Computed values

| Compound | Space group | Functional | Result |
|---|---|---|---|
| GdZrSb | I4/mmm | DFT (PBEsol) | plasma frequency of the majority-spin carriers 2.6 eV; Fermi-level DOS of majority-spin electrons 0.38 per eV per atom; electron-phonon coupling strength in the majority-spin channel 0.46; majority-spin transport electron-phonon coupling constant 0.44; minority-spin plasma energy 2.0 eV; minority-spin density of states at the Fermi level 0.62 per eV per atom |
| β-GdH₂ | - | DFT (PBEsol) | plasma frequency per spin channel 2.4 eV; per-spin electronic density of states D(EF) 0.15 per eV per atom; λep in each spin channel 0.23; transport e-ph coupling strength for each spin direction 0.27 |
| RhCaO₃ | Cmcm | DFT (PBEsol) | plasma frequency of the majority-spin carriers 0.20 eV; Fermi-level DOS of majority-spin electrons 0.036 per eV per atom; electron-phonon coupling strength in the majority-spin channel 0.024; majority-spin transport electron-phonon coupling constant 0.025; minority-spin plasma energy 1.9 eV; minority-spin density of states at the Fermi level 0.33 per eV per atom |
| RuSrO₃ | R3̄c | DFT (PBEsol) | plasma frequency of the majority-spin carriers 0.70 eV; Fermi-level DOS of majority-spin electrons 0.094 per eV per atom; electron-phonon coupling strength in the majority-spin channel 0.18; majority-spin transport electron-phonon coupling constant 0.17; minority-spin plasma energy 2.8 eV; minority-spin density of states at the Fermi level 0.24 per eV per atom |